formula  system  theory  result
m-hafnium oxide  defect pair of tantalum replacing hafnium and yttrium replacing hafnium, charge -1, spin 1/2, about C1 symmetry, nucleus: Ta with 7 O at 2.00 to 2.24 Å, part of the defect and with the most spin  DD-PBE0 on HSE06 geometries  spin density integrated over the atom's Voronoi cell 0.670 electrons
4H-silicon carbide  defect pair of sulfur replacing carbon and vanadium replacing silicon, 4H polytype, charge +2, spin 1/2, on the quasi-cubic site of C and the quasi-cubic site of Si, about Cs symmetry, nucleus: Si with 4 C at 1.86 to 1.93 Å, 2.67 Å from the atom with the most spin, mean of 2 alike  DFT-HSE06  spin density integrated over the atom's Voronoi cell 0.012 electrons; spin-up minus spin-down s occupation in the atom's PAW sphere 0.003 electrons; site-projected net spin of p character (PAW sphere) 0.001 electrons; atomic d spin population ρ$_{d}$ (PAW sphere) 0.005 electrons